First-principles data

crystal & system & functional & remark & result \\
\hline
BP (F-43m) with Mg on 6.25% of the B sites (2.7×10²¹ cm⁻³) & periodic array of neutral dopants, at the undoped r2SCAN lattice, no spin-orbit coupling & TASK on r2SCAN geometries & not checked against measurements; the band is ill-defined at some k-points & spectral weight of the unfolded band at the Fermi surface 52 %; Mg character of the band at the Fermi surface 3.4 %; wavefunction weight of the undoped band on the replaced atom at kF 2.6 % \\
Si3Ge (P-4m2) with In on 0.521% of the Si sites (1.9×10²⁰ cm⁻³) & ordered alloy, periodic array of neutral dopants, site beside 2 Si and 2 Ge, at the undoped r2SCAN lattice, site symmetry mm2, no spin-orbit coupling & r2SCAN meta-GGA & not checked against measurements; another form is close in energy, and other methods may prefer it & spectral weight of the unfolded band at the Fermi surface 63 %; In character of the band at the Fermi surface 5.2 %; wavefunction weight of the undoped band on the replaced atom at kF 0.3 % \\
AlP (F-43m) at 6.25% Cd occupancy of the Al site (1.5×10²¹ Cd atoms per cm³) & periodic array of neutral dopants, at the undoped r2SCAN lattice, no spin-orbit coupling & TASK on r2SCAN geometries & not checked against measurements & spectral weight of the unfolded band at the Fermi surface 58 %; Cd character of the band at the Fermi surface 8.9 %; wavefunction weight of the undoped band on the replaced atom at kF 1.0 % \\
InSb (F-43m) at a substitutional S doping level of 9.0×10²⁰ cm⁻³ (Sb-site dopant fraction x = 6.25%) & periodic array of neutral dopants, at the undoped r2SCAN+rVV10 lattice, no spin-orbit coupling & LAK on r2SCAN geometries & not checked against measurements & spectral weight of the unfolded band at the Fermi surface 67 %; S character of the band at the Fermi surface 5.3 %; wavefunction weight of the undoped band on the replaced atom at kF 3.1 % \\